{"compound": "LaSc", "space_group": "P4/mmm", "method": "PBEsol", "remark": "doubtful: the cell and its end members may not have kept one structure", "mixing enthalpy (reference states: La and Sc, both in space group Fm-3m) [meV per atom]": 22.49}